Computed values

At the r2SCAN with spin–orbit coupling level, electrons in the conduction band of stannite copper magnesium tin selenide (remark: The undoped crystal's own electrons and holes change the coefficient by 10 μV/K or more up to 10¹⁸ per cm³ at 600 K and up to 10¹⁹ at 900 K, and the second set's often at heavier doping and lower temperature too. Those values hang on the gap, and on giving electrons and holes the same relaxation time. r2SCAN usually makes a gap too narrow. HSE06 gives these bands a gap of 0.91 eV) shows a highest power factor over relaxation time (300 K) of 2.5 ×10¹⁰ W/(m K² s), a highest power factor over relaxation time (600 K) of 9.1 ×10¹⁰ W/(m K² s) and a highest power factor over relaxation time (900 K) of 18 ×10¹⁰ W/(m K² s).